We ran G0W0@ωB97X-D3(BJ)//ωB97X-D3(BJ) on gaseous NCl2Br (name: bromodichloroamine) (remark: not checked against measurements) and found that its binding energy of occupied level 9 (counted from the highest, with levels of like energy grouped) is 22.0 eV, its binding energy of occupied level 10 (counted from the highest, with levels of like energy grouped) is 25.6 eV, its binding energy of occupied level 11 (counted from the highest, with levels of like energy grouped) is 26.4 eV and its binding energy of occupied level 12 (counted from the highest, with levels of like energy grouped) is 30.7 eV.
When gaseous SiCl3(SH) (name: trichloro(sulfanyl)silane) is calculated with G0W0@ωB97X-D3(BJ)//ωB97X-D3(BJ) (remark: not checked against measurements), the binding energy of occupied level 9 (counted from the highest, with levels of like energy grouped) is 23.6 eV, the binding energy of occupied level 10 (counted from the highest, with levels of like energy grouped) is 25.6 eV and the binding energy of occupied level 11 (counted from the highest, with levels of like energy grouped) is 26.8 eV.